Formula; Symmetry; Functional; Remark; Highest phonon wavenumber at q = 0 (without LO–TO splitting) [cm-1]
N1 W1 Zr2; P63/mmc, #194; DFT (PBEsol); without LO-TO splitting; 539